Calculated properties

[r²SCAN] HgGe2Si2O7 [P-1], gap: HSE06, wavelength: 589, thickness: 500: calculated Kane energy of the transition across the least direct gap = 0.09 eV